DFT results

1. V9O17 (P1): r2SCAN+U shifted to the HSE06 gap computed onset above band gap 0.24 eV, onset of direct absorption at 10 per μm 1.12 eV, direct absorption at 589 nm 40 per μm, efficiency of an ideal solar cell 0.5 μm thick by direct absorption 22.1 %
2. fluorite-type CuAl2 (Fm-3m): r2SCAN states at the Fermi level 0.27 per eV per atom
3. Zr3AuAl3 (Cmcm): r2SCAN interband ε2 (0.5 eV) 51, interband ε2 (0.75 eV) 44, interband ε2 (1 eV) 32, interband ε2 (1.25 eV) 25, interband ε2 (1.5 eV) 21, interband ε2 (2 eV) 15
4. C3H4FeO5 (Pc): r2SCAN+U+rVV10 shifted to the HSE06 gap refractive index at 589 nm (perpendicular to the bc plane) 1.58, refractive index at 589 nm (along b) 1.64, refractive index at 589 nm (along c) 1.75
5. CoZn4 (I4/m): r2SCAN permittivity at 633 nm (ε1) -0.69, permittivity at 633 nm (ε2) 31
6. MgNi2PdN (P4/mmm): r2SCAN shear modulus 66.3 GPa, Young's modulus 176 GPa, Poisson ratio 0.33, density 7.49 g/cm³, hydrostatic bulk modulus 167 GPa, universal anisotropy index 0.59
7. BaAg2GaSe4 (I222): r2SCAN+rVV10 reflectance (450 nm) 26 %, reflectance (550 nm) 19 %, reflectance (633 nm) 18 %, reflectance (650 nm) 18 %
8. AgAsS2O8 (R-3): HSE06 computed band gap 4.91 eV
9. δ2-MoN: r2SCAN elastic constant (C11) 606 GPa, elastic constant (C12) 213 GPa, elastic constant (C13) 237 GPa, elastic constant (C33) 802 GPa, elastic constant (C44) 280 GPa
10. Ti2Pt3Zn2 (R-3m): r2SCAN field gradient Vzz (Ti) 6.90 ×10²¹ V/m², field gradient's asymmetry (Ti) 0.00, quadrupole coupling size (Ti) 41.2 MHz, highest NQR line (Ti) 8.83 MHz, field gradient Vzz (Zn) -5.72 ×10²¹ V/m², field gradient's asymmetry (Zn) 0.00
11. TlAuCl2F2 (C2/c): r2SCAN+rVV10 computed least direct gap with spin-orbit coupling 1.61 eV
12. K2TiF5 (Pnma): r2SCAN+U effective density of valence states at 300 K 1.1e+21 per cm³, distance to the next valence band of its spin 0.00 eV